Computed values

## tetragonal MnCoRhSb (space group P4/nmm)
r²SCAN results
mass density: 9.68 g cm⁻³
decomposition energy ΔE_d (compound minus competing phases): 45 meV per atom
crystal binding energy relative to isolated atoms: 4.32 eV per atom
density of states at the Fermi level: 0.20 per eV per atom

## rhombohedral Ba₂PF (space group R3̄m)
r2SCAN+rVV10 results
mass density: 4.79 g cm⁻³
decomposition energy ΔE_d (compound minus competing phases): 99 meV per atom
crystal binding energy relative to isolated atoms: 4.49 eV per atom